DFT results

Calculations on Ag6ZrF12 (No. 148) with r2SCAN yield a ρλ along the worst axis of 190 ×10⁻¹⁶ Ω m² and a transport spin polarization of -100 %.
Calculations on SrAu2Ga3 (No. 12) with r2SCAN yield a reflectivity for light of wavelength 450 nm of 58 %, a reflectivity for light of wavelength 550 nm of 65 %, a reflectivity for light of wavelength 633 nm of 66 % and a reflectivity for light of wavelength 650 nm of 66 %.
Calculations on LaZnSn2 (No. 129) with r2SCAN yield an imaginary part of the interband dielectric function at 3 eV of 19 and an imaginary part of the interband dielectric function at 5 eV of 7.0.
With HSE06, we obtain for PaNpO6 (No. 139) a calculated minimum direct band gap of 2.69 eV, a calculated band gap with SOC of 2.09 eV and a calculated minimum vertical band gap in the presence of SOC of 2.09 eV.
With HSE06, we obtain for Ba2ZnHfSe5 (Cmc21) a calculated bandgap energy of 1.45 eV.
With r2SCAN, we obtain for Ba3SrAg (No. 8) a calculated bandgap energy of 0.00 eV.
With r2SCAN, we obtain for Sc7Zr2 (No. 162) a ρλ along the worst axis of 28.5 ×10⁻¹⁶ Ω m².
With r2SCAN + SOC, we obtain for Na2PdO2 (No. 36) an energy separation of the spin-split valence bands of 0.00 meV and a SOC-induced conduction-band spin splitting of 11 meV.
With r2SCAN, we obtain for ScZrB4 (No. 71) a 3d-projected electron count per Sc site in the occupied bands of 1.8, a Sc 3d-band center vs. EF (occupied states) of -2.53 eV, a 4d-projected electron count per Zr site in the occupied bands of 2.9, a Zr 4d-band center vs. EF (occupied states) of -2.93 eV, a 2p-projected electron count per B site in the occupied bands of 2.5 and a B 2p-band center vs. EF (occupied states) of -3.80 eV.
With r2SCAN, we obtain for Nb3Ru4Cu (No. 139) an average Bader charge of Nb of 1.26 e, an average Bader charge of Ru of -0.93 e and an average Bader charge of Cu of -0.06 e.
With r2SCAN, we obtain for Y3Ni4Zn2 (Amm2) a ρλ along the worst axis of 16.3 ×10⁻¹⁶ Ω m².
Calculations on Mg5IrAg4 (P4/mmm) with r2SCAN yield a formation energy from the elements of -0.25 eV/atom.
Calculations on Pt8Ga3Ge (No. 6) with r2SCAN yield a density of electronic states at εF of 0.32 per eV per atom.
Calculations on Pb2MnNpO6 (No. 14) with r2SCAN+U yield an atomic volume of 14.2 A^3/atom.
Calculations on LiCdNbO4 (No. 63) with r2SCAN yield an energy spacing of the two uppermost valence bands of 0.02 eV.
Calculations on Y2CoRuAl (No. 44) with r2SCAN yield a dNN(Co–Ru) of 2.41 Å, a dNN(Co–Al) of 2.54 Å and a dNN(Y–Co) of 2.93 Å.
With HSE06, we obtain for AgSbF7 (No. 62) a largest magnitude of the magnetisation integrated over one Ag-centred atomic sphere of 0.59 μB.
With r2SCAN+rVV10, we obtain for C11H7BF9N3 (No. 4) a formation energy relative to the convex hull of 293 meV atom⁻¹, an E_coh of 5.01 eV/atom and a mass per unit volume of 1.90 g cm⁻³.
With r2SCAN, we obtain for C14 HfAl2 (No. 194) a 5d-projected electron count per Hf site in the occupied bands of 3.2, a Hf 5d-band center vs. EF (occupied states) of -1.99 eV, a 3p-projected electron count per Al site in the occupied bands of 2.3 and an Al 3p-band center vs. EF (occupied states) of -4.03 eV.
With r2SCAN+U, we obtain for CoVO4 (C2/m) a size of the V NMR quadrupolar coupling CQ of 3.67 MHz and a highest ν_NQR(V) of 0.785 MHz.
Calculations on the Mössbauer hyperfine parameters of 119Sn in NiCu2Sn4 (No. 12) with r2SCAN yield an average Mössbauer isomer shift (IS) referenced to CaSnO3 or SnO2 of 2.16 mm/s.
Calculations on Os2OBr8 (No. 12) with r2SCAN+rVV10 shifted to the HSE06 gap yield a refractive index at 589 nm for light polarized along b of 2.80, a refractive index approximately perpendicular to (001) at a wavelength of 589 nm of 2.60 and a n (λ = 589 nm, E at 9° to a) of 2.77.
Calculations on SrCaZn2 (No. 38) with r2SCAN yield a 3d-projected electron count per Zn site in the occupied bands of 10 and a Zn 3d-band center vs. EF (occupied states) of -7.35 eV.
Calculations on Na2MgSi (No. 194) with r2SCAN yield a modulus of rigidity (G) of 25.4 GPa, a Young's modulus E of 59.9 GPa, a Poisson's ratio of 0.18, a mass per unit volume of 1.74 g cm⁻³, a bulk modulus (K) of 29.5 GPa and an A^U of 0.42.